First-principles data

compound & theory & cost of the cheapest exchange of two atoms by a learned potential [eV] & height of the lowest other order in a small cell by a learned potential [meV per atom] \\
\hline
Heusler Ru$_{2}$VSi & a learned potential & 0.65 & 37 \\